At the HSE level, the (100) surface of Sc3SeS2 (space group Immm) (slab thickness = 5.5 Å) shows a computed band gap Eg of 0.00 eV. When ZnTe (phase not stated) is measured, the band gap is 2.26 eV (300 K, direct; zincblende and wurtzite not distinguished). According to HSE, ZnTe (space group P4_2/mnm) has a computed band gap Eg of 2.25 eV. According to HSE, a (110) film of BeGeN2 (about 7 Å thick (on the ordered crystal's own axes), with Mg for the outermost Be) has a computed band gap Eg of 2.56 eV. According to GGA-PBEsol, the (11-20) surface of Ti2SnN (space group R3m) (slab thickness = 7.7 Å) has a computed band gap Eg of 0.00 eV. At the DFT-LDA level, YCo4Sn2Ge4 (space group I-42m) shows a computed band gap Eg of 0.00 eV. At the r²SCAN level, the (100) surface of BaCuCoF6 (space group C2) (slab thickness = 8.4 Å) (remark: doubtful: the gap is so narrow that the bands may be crossed or inverted) shows a computed band gap Eg of 0.14 eV. At the r²SCAN level, a (10-10)-oriented film of CaPtAl (~12 Å thick, indexed on the ordered crystal's axes, outermost Ca replaced by Sr) shows a computed band gap Eg of 0.00 eV. According to AM05, the (100) surface of Co5Cu2 (space group Immm) (slab thickness = 4.9 Å) has a computed band gap Eg of 0.00 eV.